At the HSE06 on r2SCAN geometries level, an O atom (bonded to 1 In, 2 Ga and 1 Zn; 3.68 Å from the defect) at interstitial H (charge -1; as H on metal; nearest metals Ga at 1.5 Å, Ga at 2.6 Å, Ga at 2.8 Å, Ga at 3.4 Å and Zn at 3.4 Å) in amorphous In-Ga-Zn oxide (In:Ga:Zn = 1:2:1) (remark: such values missed their lab check; a learned potential made the glass; usually not the lowest form at this charge; includes a lasting rearrangement of the glass) shows a ¹⁷O quadrupole coupling constant (C_Q) of 2.09 MHz.

According to BEEF-vdW on rescaled rev-vdW-DF2 geometries, one Sb atom filling a single Ni vacancy 3.3 Å beneath the Ni/Si-terminated (010) facet of NiSi (crystal axes b, a, c in order of increasing length) (remark: the same calculation in rev-vdW-DF2 missed its lab check on pure metals; metastable, as a structure with a displaced host atom lies over 1 eV lower) has an E_sub (Sb from SbH3(g) − 3/2 H2(g), Ni to FM bulk Ni) of 2.91 eV and a segregation energy ΔE_seg referenced to a like site 5.0 Å beneath the surface (negative values favour this site) of -0.17 eV.

According to harmonic transition-state theory on RPBE//rev-vdW-DF2, the conversion of cyclo[C(CH3)N(CH3)SiN(CH3)]* into SiN(C(CH3)(NCH3))(CH3)* on nickel(111) has a log10 of the forward rate coefficient in s⁻¹ at 200 °C of 8.3, a log10 of the forward rate coefficient in s⁻¹ at 300 °C of 9.1, a log10 of the forward rate coefficient in s⁻¹ at 400 °C of 9.7 and a log10(k_rev/s⁻¹) at 300 °C of -0.3.

At the HISS level, the V_O + 2F defect close to the a-Al2O3/1L-WSe2 interface (1.7 angstroms inside the Al2O3 (amorphous) from interface 1) (remark: one site in one model; a lower structure may be missing; not checked against measurements) shows a binding energy (positive if bound) relative to 2 free F atoms (Fermi level at the VBM of monolayer WSe2) of 10.91 eV.

At the DD-r2SCAN level, the Ga_Si–Zn_Si pair in c-silicon (spin state with total moment 1 μB for defect charge 0 and 0 μB for defect charge -1) (remark: depends on the cell's size) shows a mass-weighted atomic displacement between the relaxed 0 and -1 charge states of 0.87 amu^½ Å and a largest shift in atomic position between the relaxed 0 and -1 charge states of 0.06 Å.

At the HSE06 level, Hf_Y in cubic yttrium oxide (space group Ia-3, No. 206) (charge 0, spin 1/2, on the Y site with 6 O at a mean 2.28 Å, about C1 symmetry, nucleus: Y with 6 O at 2.27 to 2.36 Å, 3.82 Å from the atom with the most spin) (remark: hardly checked against measurements for such a metal; the orbital term is left out, and may be large; the isotropic part lacks core polarization) shows an A_iso(⁸⁹Y) of -29.0 MHz and an anisotropic ⁸⁹Y hyperfine parameter b (A∥ = a + 2b) of -1.36 MHz.

According to rev-vdW-DF2//r2SCAN+rVV10, the reaction Sn-O-H* + ZrCl4 → Sn-O-ZrCl3* + HCl (next cycle's ligand exchange; following O-H* + SnCl4 → O-SnCl3* + HCl and then O-SnCl3* + H2O → O-SnCl2(OH)* + HCl and then O-SnCl2(OH)* + H2O → O-SnCl(OH)2* + HCl and then O-SnCl(OH)2* + H2O → O-Sn(OH)3* + HCl; the grafted Sn is bonded to one O and one OH of the surface) on α-cristobalite SiO2(101) with a single-silanol density of 4.9 nm⁻² (slab area 1.63 nm² per cell) (remark: r2SCAN+rVV10 missed its lab check on barriers; a lower path may exist; the starting surface has a lower form) has an E(TS) − E(adsorbed reactants) of 0.97 eV, an ETS relative to the separated reactants of -0.62 eV, an E(TS) − E(adsorbed products) of 0.00 eV and an overall barrier Eb (biggest climb from any state to a downstream state, up to and including desorption) of 1.34 eV.

At the rev-vdW-DF2 level, the loss of one H atom from adsorbed Hf(NH)F2 to the Hf/N-terminated HfN(100) surface, leaving HfNF2* and H* (remark: this method missed its lab check; the barrier may be too low, as DFT didn't follow the whole path) shows an activation energy (Ea) relative to the adsorbed reactant state of 1.06 eV.

According to one-shot HSE06 on r2SCAN+rVV10 orbitals and geometries, a freestanding (100)-oriented film of rocksalt ZnO (Fm-3m, 8 cation layers thick) (cell: 2×2, cell area: 36 Å², H2O uptake: 2 per face per cell) (remark: not checked against measurements; sensitive to the arrangement of H; the k-mesh can miss a band edge) has an electron affinity measured from the bulk EC to the mean of the two surface vacuum levels of 3.41 eV.

At the HSE06 ΔSCF level, an O atom (bonded to 1 Ga at 1.81 Å, 1 Al at 1.83 Å and 1 Mg at 1.94 Å; bonded to the added Mg; 0.3 Å into the amorphous Al2O3 from the interface) at a Ga dangling bond (backed by two As and one O) with Mg in place of the Ga (charge +2; 0.2 Å into the amorphous Al2O3 from the interface) in a stack of Al2O3 on GaAs(001) (Ga-term.) (remark: atoms' shifts narrowly missed their lab check; one small model of the interface; includes a wider rearrangement of the stack; atoms move off their sites; the defect has rebonded away from its first site) shows an O 1s binding energy shift with respect to the same atom without the defect of 0.98 eV.

According to ωB97M-V/C-PCM//B3LYP-D4, borosilicate glass B-O scission by HF2⁻ (aqueous, cluster model B(OH)2-OSi(OH)3) (with 6 extra explicit water molecules and 1 M etchant, via an associative route) (remark: this method missed its lab check) has a ΔG of the reactant complex vs. separated reactants (25 °C) of -1.1 kJ/mol, a G(TS1) − G(separated reactants) for B–F formation at 25 °C of 37.4 kJ/mol, a Gibbs energy change from the separated reactants to the first intermediate (adduct) at 25 °C of 8.7 kJ/mol, a ΔG of the second intermediate vs. separated reactants (adduct, 25 °C) of 18.3 kJ/mol, a G_rel of the 3rd TS (B-O bond-breaking step, T = 25 °C, zero at isolated reactants) of 27.7 kJ/mol and a Gibbs free energy of the product complex relative to the separated reactants at 25 °C of 11.3 kJ/mol.

At the RPBE//rev-vdW-DF2 level, the reaction Ta(NH2)Cp2* → TaCp2(NH)* + H* on N-terminated ε-TaN(10-11) (remark: this method puts whole depositions too far uphill) shows a reaction energy relative to isolated adsorbed species, without coadsorbate interactions of -1.00 eV.

According to PBEsol on rescaled r2SCAN geometries, a free-standing 0.44 nm diameter [100] nanowire of TaC (space group Fm-3m) (6 atoms per repeat, as Ta3C3, 300 K, current along the wire) (remark: not checked against measurements; very sensitive to the Fermi level) has a Sharvin conductance of 1.18 G₀, a ballistic conductance per unit area of 0.618 ×10¹⁵ S/m², a ballistic conductance per unit area relative to bulk of 0.650 and a conductivity normalised by its bulk value at the same constant τ of 0.512.

At the LC-ωPBE-D3(BJ)/SMD//B3LYP-D4 level, the aqueous oxidation of the Si-H bond of Si(OSiH3)(SiH3)2-H (a cluster model of silicon's native oxide) by peracetic acid with HF (+3 explicit H2O, [preassociated etchant] = 1 M, stepwise oxidation) (remark: this method missed its lab check; the change with temperature is unreliable) shows a log10 k (Eyring, per bond, k in s⁻¹, 80 °C, 1 M preassociated etchant) of -6.6.

According to r2SCAN ΔSCF on r2SCAN+rVV10 geometries, an N atom (in C6H18N3Ta; bonded to 2 C and Ta; N-C 1.45 Å, N-Ta 1.99 Å; one of 2 alike) of the adsorbed product of the step O-H* + O-Ta(NMe2)4* → (O)2Ta(NMe2)3* + HNMe2 (earlier: Ta(NMe2)5 binds at O-H and loses NMe2 as HNMe2) on amorphous InGaZnO4 with 6.9 OH per nm² (coverage 0.86 per nm²) (remark: its lab check passed, but had no case like this; one small patch, and a learned potential made the glass; the surface is metastable, as it has a lower form; the product may have lower forms) has a N 1s core ionization energy (relative to the vacuum level of the surface with no adsorbate, calibrated using one experimental peak) of 403.31 eV.

At the HSE06 level, Si on Hf's site next to W on Hf's site in HfZrO4 (space group Pc) (polar orthorhombic phase, Hf and Zr in alternate (001) planes, charge -1, spin 3/2, about C1 symmetry, nucleus: O with 2 Zr at 2.00 to 2.14 Å and 1 W at 2.06 Å, 2.06 Å from the atom with the most spin) shows a principal component of A(¹⁷O) with the smallest absolute value of 0.30 MHz, an oxygen-17 hyperfine interaction tensor eigenvalue with the middle absolute value of -4.76 MHz, a ¹⁷O principal hyperfine coupling constant (largest in magnitude) of -5.95 MHz and a core spin-polarisation contribution to A_iso(¹⁷O) of 1.19 MHz.

At the RPBE//r2SCAN+rVV10 level, the reaction Sn(OH)4* → Sn vacancy + Sn(OH)4(g) at a top Sn atom (originally bonded to 6 F) on SnF4(001) slab (1.65 nm^2 surface supercell) (remark: not checked against measurements; a state is an ion pair, not a neutral adsorbed molecule) shows a ΔE_des of the etch product of 2.85 eV.

At the RPBE + harmonic transition-state theory on rescaled r2SCAN geometries and vibrations level, Br migration by the interstitial mechanism in RuSi (space group Pm-3m) (on the way Br takes a site of Si and pushes that atom out, under 1 bar of Br2, as if the solution stayed dilute and no compound formed) (remark: not checked against measurements; the small cell strains the interstitial, raising its energy; the small cell strains the saddle, raising its energy; one saddle of the network is mostly a move of host atoms, with an assumed prefactor; the barrier differs much at the rougher settings that chose the path) shows a common logarithm of the permeability coefficient in atoms per metre per second at 100 °C of -135.4, a common logarithm of the permeability coefficient in atoms per metre per second at 400 °C of -67.2 and a common logarithm of the permeability coefficient in atoms per metre per second at 800 °C of -35.5.

According to rev-vdW-DF2, the surface reaction ZrBr(a) → Zr(a) + Br(a) on Si-terminated ZrSi2(021), indexed with c < a < b has a transition-state Zr–Br bond length for the bond being broken of 3.37 Å, a rigid-slab imaginary frequency at the first-order saddle point, given as a positive number of 72 1/cm, a net adsorbate charge at the transition state from Bader analysis of 0.47 e and a ΔE_ZPE‡ for the forward reaction of -0.01 eV.

According to HISS, oxygen interstitial (O_i) in a-In-Ga-Zn-O with In:Ga:Zn = 3:2:1 (where the defect of charge 0 is a peroxide species, first O coordinated to Ga at 1.88 Å and In at 2.26 Å, second to In at 2.10 and 2.24 Å) (remark: a learned potential made the glass; not checked against measurements, and a related check on crystals missed; a single hole may be bound too weakly; one site in one model) has a (0/1-) acceptor level below the conduction band of 0.28 eV, a (1-/2-) double acceptor level below the conduction band of 2.19 eV, a (0/1-) acceptor level above the valence band of 3.10 eV and a (1-/2-) double acceptor level above the valence band of 1.19 eV.

At the rev-vdW-DF2 level, CH3NCH adsorbed on Al-terminated NiAl(100) (remark: this method missed its lab check) shows an energy of formation from CH4(g), NH3(g) and H2(g) of 0.63 eV.

According to ωB97M-V/SMD//B3LYP-D4, the earliest transition state on the aqueous H2SO5 oxidation path of the Si-Ge bond of the SiGe cluster SiH(GeH3)(OH)-GeH3 (3 further explicit waters, etchant at 1 mol/L, its parts already together, multistep oxidation; at this point: Si-O forms and H transfer) has a Si-Ge WBO (bond to leaving group) of 0.98, an IAO charge on the central Si atom of 0.71 e and a leaving-germanium IAO charge of 0.23 e.

According to HSE06, Cu_i in α-alumina (spin-polarized, total moment 1 μB at charge state 0 and 0 μB at charge state -1, not the lowest-energy structure but a metastable one at charge state -1) (remark: one charge is never the lowest (negative U); such values missed their lab check) has a relaxation energy in charge state 0, from the equilibrium geometry of charge state -1 of 1.61 eV, a Huang–Rhys factor in charge state 0, starting from the geometry of charge state -1 of 56, an effective harmonic phonon energy of the q = 0 potential energy curve in the 0/-1 configuration coordinate diagram of 23 meV, a relaxation energy in charge state -1, from the equilibrium geometry of charge state 0 of 1.30 eV, a Huang–Rhys factor in charge state -1, starting from the geometry of charge state 0 of 41 and an effective harmonic phonon energy of the q = -1 potential energy curve in the 0/-1 configuration coordinate diagram of 24 meV.

According to HISS, a C dangling bond (backed by three Si, a C adatom over a second-layer C) with added F near the interface of nitrided SiO2 on the polar faces of 4H-SiC (interface 1, 4H-SiC(0001) (Si face) against nitrided a-SiO2, site 0.4 Å into the SiO2) (remark: one site in one model; the site was built around H, so may be tight; a lower structure may be missing; not checked against measurements) has an energy required to remove the F atom to a free neutral atom at fixed defect charge +1 of 1.21 eV, an energy required to remove the F atom to a free neutral atom at fixed defect charge 0 of 4.96 eV, an energy released on capture of an isolated fluorine atom from vacuum (EF − EV = 0 in 4H-SiC) of 2.59 eV, an Eb vs. free F atom (EF = Ev + Eg/2 in 4H-SiC, > 0 if bound) of 3.90 eV and a F binding energy Eb (free-atom reference, positive if bound, EF at the 4H-SiC CBM) of 4.96 eV.